First-principles data

* (2×1)-reconstructed Si0.5Ge0.5(100) surface with every dimer atom capped by a single Cl, recoil ejection of GeCl from the surface, kick 25° from the outward normal at a random open azimuth to the group GeCl as a whole, which has 2 Ge-Ge and 1 Ge-Si bonds to the surface and whose Ge lies 2.05 Å below the highest atom, 1.22 nm² cell at 0 K, one trajectory after a recoil of 7.157 eV: r²SCAN molecular dynamics normal translational energy of GeCl at t = 184.56 fs 0.89 eV, normal translational energy of GeCl at t = 228.28 fs 0.75 eV, normal translational energy of GeCl at t = 272 fs 0.68 eV, normal translational energy of GeCl at t = 315.72 fs 0.63 eV